1. interstitial H in amorphous In-Ga-Mg oxide (In:Ga:Mg = 1:1:1), charge -1, as a hydroxyl whose O is bonded to Mg at 1.99 Å, In at 2.23 Å, In at 2.26 Å, with the next O 1.7 Å from H: DFT-r2SCAN (remark: a learned potential made the glass; this method's wavenumbers just missed their lab check) harmonic O-H stretch wavenumber 3068 cm-1, O-H bond length 0.996 Å, Bader charge of H 0.63 e
2. tetragonal PbTiO3 (space group P4mm), Cr on Ti's site: DD-RSH-CAM (remark: less sure for a partly filled d or f shell; a charge may not be stable; this method missed its lab check) transition level above valence band (+1/0) 0.08 eV
3. an In dangling bond (backed by two P and one O) with added Cl near the interface of Al2O3 on In-terminated InP(001), 0.4 Å into the InP from interface 1, the upper cation-terminated (001) face of InP against Al2O3: HISS (remark: one site in one model; shallow levels aren't counted; a lower structure may be missing; the passivant also bonds to other atoms) stable charge across the gap of InP 0.00 e
4. amorphous In-Ga oxide (In:Ga = 3:1), O atom (neighbours In at 2.06 Å (which has 5 O), In at 2.09 Å (4 O), In at 2.14 Å (6 O); 3.53 Å from the defect) at an O vacancy (charge +2; the missing O was bonded to 3 In; nearest metals In at 2.5 Å, In at 2.6 Å, In at 2.9 Å, Ga at 3.1 Å and In at 3.2 Å), 1 eV broadening, energy scale calibrated to ZnO's measured peak: r2SCAN with half a core hole (remark: not checked against measurements; a learned potential made the glass; includes a lasting rearrangement of the glass) peak cross-section of the O K-edge absorption (1st of 6 peaks) 1.04 Mb, peak cross-section of the O K-edge absorption (2nd of 6 peaks) 0.86 Mb, peak cross-section of the O K-edge absorption (3rd of 6 peaks) 0.65 Mb, peak cross-section of the O K-edge absorption (4th of 6 peaks) 0.63 Mb, peak cross-section of the O K-edge absorption (5th of 6 peaks) 0.45 Mb, peak cross-section of the O K-edge absorption (6th of 6 peaks) 0.50 Mb